Simulation summary

zinc-blende TaC; LDA; density of states within about 0.2 eV of the Fermi energy 0.365 states/eV per atom; avg. Fermi velocity v_F 6.889 10⁵ m/s
PtSeTe [Cm]; r²SCAN; density of states within about 0.2 eV of the Fermi energy 0.336 states/eV per atom
hcp Au [P63/mmc], (0001) surface, 17.0 Å film; PBE; density of states within about 0.2 eV of the Fermi energy 0.318 states/eV per atom
MoP4 [C2/c], (001) surface, 5.4 Å film; PBEsol; density of states within about 0.2 eV of the Fermi energy 0.432 states/eV per atom
Hf2TiCN2 [P3m1], (11-20) surface, 7.9 Å film; r²SCAN (remark: doubtful); density of states within about 0.2 eV of the Fermi energy 0.364 states/eV per atom
Ba2Sb [I4/mmm]; PBE; density of states within about 0.2 eV of the Fermi energy 0.607 states/eV per atom
L12 Fe3Ge, (1 1 1) surface, slab thickness = 4.1 Å; LDA; density of states within about 0.2 eV of the Fermi energy 1.149 states/eV per atom; spin polarisation in the vicinity of the Fermi level -75.09 %; maximum site-projected spin moment 2.479 Bohr magnetons
hcp Y; PBEsol; density of states within about 0.2 eV of the Fermi energy 1.940 states/eV per atom